lithium gallate (I-42d, tetragonal) by HSE06 hybrid DFT -> theoretical E_g^dir 5.081 eV; vs experiment: LiGaO2 (Pna21): band gap = 5.2 eV
ZrNbAl (I4/mmm, tetragonal) by HSE06 hybrid DFT -> electronic density of states near the Fermi level (within about 0.4 eV) 0.663 states/eV per atom, highest Γ-point phonon frequency of the simulation cell 332.7 1/cm